Calculated properties

rhombohedral CdZn₃S₄ in R3m / PET-OMAD-S+D3(BJ) (machine-learned potential) / atomic volume 19.9 Å³/atom
(110) tetragonal TaVW₄ surface in P4/mmm, slab thickness = 6.7 Å / r2SCAN / theoretical band gap E_g 0.00 eV
triclinic TiGa in P1̄, neutral Gaᵢ center, 32 atoms per supercell / HISS / mean density of states in a window of roughly ±0.4 eV centred on E_F 0.480 states/eV per atom
ScAgAs₂, thin film exposing the (101) face, slab thickness of about 11 Å, indexed in the ordered cell, Ag atoms nearest the surface replaced with Li / r2SCAN / workfunction 3.12 eV
Hf6InAl in P4/mmm, neutral Al-on-Hf antisite (next to 4 Al and 8 Hf), 32-atom cell / HSEsol / mean density of states in a window of roughly ±0.4 eV centred on E_F 0.667 states/eV per atom
TaTe2 in P-6m2, sheet, 2 layers / LDA / workfunction 5.28 eV
Sr2Pd4ZnSi3 in P-4m2, Ga substituting for Si (5-fold site), 6.67% Ga / HSE03 / mean density of states in a window of roughly ±0.4 eV centred on E_F 0.391 states/eV per atom
AgInSTe in I212121 / r2SCAN / unit-cell parameter a 6.087 Å / length of lattice vector b 6.328 Å / length of lattice vector c 12.02 Å